First-principles data

Formula, Symmetry, System, Functional, Remark, ΔE_sub [eV]
trigonal CdSb2O6, "P-31m, trigonal", "substitutional As impurity at the Sb site, on 1 of 6 sublattice sites", revTPSS, -, 0.95
Ca5MgGa2, Fmmm, "Cd substituting for Ca (14-fold site), 1 in 20", HSE06, -, 0.02
spinel magnesium orthogermanate, -, "substitutional Lu impurity at the Mg site, on 1 of 8 sublattice sites", HSE06, doubtful: it includes the strain energy of another functional's geometry, 1.21
stannite Cu2ZnSiTe4, "I-42m, tetragonal", "substitutional Co impurity at the Zn site, on 1 of 4 sublattice sites", r²SCAN, -, 1.03
hexagonal Ba2AgAuSb2, "P-6m2, hexagonal", "substitutional Sn impurity at the Sb site (next to 3 Ag), on 1 of 8 sublattice sites", r²SCAN, -, 1.21
orthorhombic BaAu2SnS4, "I222, orthorhombic", "substitutional P impurity at the S site, on 1 of 16 sublattice sites", r²SCAN+D3(BJ), doubtful: it includes the strain energy of another functional's geometry, 1.67
orthorhombic Y2IrRh3Ge4, "C222, orthorhombic", "substitutional In impurity at the Ge site (next to 1 Ge and 4 Rh), on 1 of 12 sublattice sites", MACE-MPA-0 (machine-learned potential), -, 1.18
orthorhombic ordered InP0.75As0.25, "Pmm2, orthorhombic", "substitutional Sb impurity at the As site, on 1 of 4 sublattice sites", PBEsol, -, 0.48
triclinic MgZn5SeTe5, "P1, triclinic", "substitutional Ga impurity at the Zn site (site 1 of 5), on 1 of 10 sublattice sites", r²SCAN, -, 1.31
orthorhombic TaPd2, "Immm, orthorhombic", "substitutional Pb impurity at the Pd site, on 1 of 18 sublattice sites", r²SCAN+rVV10, doubtful: it includes the strain energy of another functional's geometry, 1.60
cubic MgHfNiCu, "F-43m, cubic", "substitutional Cd impurity at the Cu site, on 1 of 8 sublattice sites", r²SCAN, -, 0.67
monoclinic Y5Ge2O12, "C2/m, monoclinic", "substitutional F impurity at the O site (site 3 of 4), on 1 of 24 sublattice sites", r²SCAN, -, -3.62
L10 AuCu, -, "substitutional Be impurity at the Cu site, on 1 of 16 sublattice sites", HSE06, -, 0.21
CdSn3O4, P21/m, "N substituting for O (site 1 of 4), 1 in 16", r²SCAN+D3(BJ), -, 4.00
tetragonal FePt3, "P4/mmm, tetragonal", "substitutional Zn impurity at the Pt site (site 2 of 2), on 1 of 24 sublattice sites", SevenNet-0 (machine-learned potential), -, -0.80
hexagonal BaPtZn, "P63/mmc, hexagonal", "substitutional La impurity at the Ba site, on 1 of 8 sublattice sites", PBEsol, -, -0.34
monoclinic TiCu7Al5, "C2, monoclinic", "substitutional Si impurity at the Al site (next to 6 Cu), on 1 of 10 sublattice sites", TM, doubtful: it includes the strain energy of another functional's geometry, -0.17
rock-salt burnt lime, -, "substitutional Sn impurity at the Ca site, on 1 of 16 sublattice sites", LDA, doubtful: it includes the strain energy of another functional's geometry, 4.66
tetragonal ordered Ga0.75Al0.25Sb, "P-4m2, tetragonal", "substitutional In impurity at the Ga site (site 1 of 2), on 1 of 12 sublattice sites", PBEsol, -, 0.20
tetragonal TaPd6Bi, "P4/mmm, tetragonal", "substitutional Pt impurity at the Pd site (next to 8 Pd and 4 Ta), on 1 of 24 sublattice sites", PET-OMAD-S (machine-learned potential), -, -0.30
rhombohedral Co4Ga3Sn, "R-3m, rhombohedral", "substitutional Sb impurity at the Sn site, on 1 of 4 sublattice sites", r²SCAN+rVV10, -, 0.20
monoclinic Co2Zr3Si4, "C2/m, monoclinic", "substitutional Hf impurity at the Zr site (13-fold site), on 1 of 9 sublattice sites", r²SCAN+SOC, -, 0.12
trigonal Zr8Al4CN3, "P-3m1, trigonal", "substitutional P impurity at the N site (site 2 of 2), on 1 of 9 sublattice sites", PBEsol, -, 2.14
MgCu2-type ScNi2, -, "substitutional Mg impurity at the Sc site, on 1 of 8 sublattice sites", MACE-MPA-0 (machine-learned potential), -, 0.57